Calculated properties

interstitial O in a stack of monoclinic HfO2(001) between TiN(111) electrodes, 3.5 Å inside the electrode from interface 1, 6.3×10¹³ per cm² | r²SCAN (remark: one site in one model; the defect moves or rebonds away from this site; only metastable here; not checked against measurements) | E_form (E_F = electrode Fermi level, μ referenced to molecular O2) -0.08 eV